bare W(110) following bromine adsorption, 10.6 × 10¹⁴ cm⁻² Br added, 0.85 nm² cell | r2SCAN+rVV10 (remark: this method missed its lab check on level shifts) | E_vac − EF: 4.93 eV | change in work function from the unmodified surface: 0.00 eV